Computed values

monoclinic AlBN2 (Cm), (010) surface, 4.0 Å thick layer by HSE06@PBE → valence band maximum below the vacuum level 5.68 eV
monoclinic MgCd4STe4 (Cm), (010) surface, 9.1 Å thick layer by DFT (LDA) → valence band maximum below the vacuum level 5.72 eV
cinnabar (HgS), (10-10) surface, 8.3 Å thick layer by DFT (LDA) → valence band maximum below the vacuum level 6.03 eV [measured: HgS (phase not stated): ionisation energy = 5.9 eV (photoelectric threshold)]
CrBr3 (R-3), sheet, 1 layer by DFT-HSE06 → valence band maximum below the vacuum level 7.46 eV
monoclinic ordered AlP0.5Sb0.5 (Cm), (010) surface, 6.2 Å thick layer by DFT-PBE → valence band maximum below the vacuum level 5.23 eV
BaCaBi2S4F2, atomically thin sheet by DFT-PBEsol → valence band maximum below the vacuum level 5.22 eV
hexagonal ordered ZnS0.5Se0.5 (P6_3mc), (10-10) surface, 10.3 Å thick layer by DFT-r2SCAN → valence band maximum below the vacuum level 5.85 eV
trigonal ordered Sc0.5Al0.5N (P3m1), (11-20) surface, 10.0 Å thick layer by DFT-PBE → valence band maximum below the vacuum level 4.26 eV
tetragonal ordered Ge0.5Si0.5O2 (P-42_1m), (001) surface, 16.7 Å thick layer by DFT (LDA) → valence band maximum below the vacuum level 6.69 eV
trigonal Zn3SSeTe (P3m1), (11-20) surface, 8.2 Å thick layer by DFT-PBE → valence band maximum below the vacuum level 5.54 eV
chalcopyrite CdGeP2, (110) surface, 10.1 Å thick layer by DFT-r2SCAN → valence band maximum below the vacuum level 5.59 eV
α-PbO2-type GeO2 (Pbcn), (100) surface, 6.6 Å thick layer by PBE+D3 → valence band maximum below the vacuum level 8.36 eV
SrH2 (Fm-3m), (110) surface, 8.3 Å film by MS2 → valence band maximum below the vacuum level 3.69 eV
Al3PAsSb (Cm), (010) surface, 8.2 Å film by DFT-PBE → valence band maximum below the vacuum level 5.17 eV
CsCl-type CsI (Pm-3m), (110) surface, 9.6 Å film by DFT-r2SCAN → valence band maximum below the vacuum level 5.12 eV [measured: CsI (Pm-3m): ionisation energy = 6.45 eV (photoelectric threshold)]
orthorhombic Bi2Se3 (Pnma), (100) surface, 17.5 Å thick layer by DFT (LDA) → valence band maximum below the vacuum level 5.42 eV
Pb5SeTe4 (R-3m), (11-20) surface, 9.0 Å film by r2SCAN+rVV10 → valence band maximum below the vacuum level 4.91 eV
trigonal ordered Mg0.5Cd0.5S (P3m1), (11-20) surface, 4.1 Å thick layer by DFT-HSE06 → valence band maximum below the vacuum level 7.14 eV
tetragonal In3PAs2 (I-4m2), (100) surface, 6.4 Å thick layer by DFT-r2SCAN → valence band maximum below the vacuum level 5.19 eV
monoclinic In2AlGaP4 (Cm), (010) surface, 4.0 Å thick layer by DFT-r2SCAN → valence band maximum below the vacuum level 5.83 eV
cubic NaBiSe2 (Fd-3m), (001) surface, 12.1 Å thick layer by DFT (LDA) → valence band maximum below the vacuum level 5.16 eV
Ge3N4, (0001) surface slab, approximately 8 Å thick by DFT-PBEsol → valence band maximum below the vacuum level 5.97 eV
Al4PAs2Sb, (11-20) surface slab, ~8 Å thick, indexed on the ordered crystal's axes by DFT-PBE → valence band maximum below the vacuum level 5.16 eV
Ge5SiAsP5, atomically thin sheet by PBE0@PBE (remark: doubtful) → valence band maximum below the vacuum level 6.36 eV